LDA predicts that wurtzite ZnO alloyed with Cd at 25% of the cation sites (film orientation (0001), biaxial strain +1%, one Zn36Cd12O48 SQS, switching path: uniform, via layered hexagonal) (remark: the same calculation in r2SCAN+rVV10 missed its lab check; real films switch at far lower fields) has an intrinsic coercive field from the path's steepest slope (forward) of 23.4 MV/cm and an intrinsic coercive field from the path's steepest slope (backward) of 23.6 MV/cm. r2SCAN+rVV10 predicts that cation–anion codoped Pca2₁ HfO2 (Y on 3.12% of cation sites, H on 1.56% of anion sites) (zero stress, one Hf31YO63H SQS supercell, coherent switching, oxygen moving across the cation planes, Pbcm pathway) (remark: this method missed its lab check; real films switch at far lower fields) has an intrinsic coercive field from the path's steepest slope (forward) of 17.1 MV/cm and an intrinsic coercive field from the path's steepest slope (backward) of 17.1 MV/cm.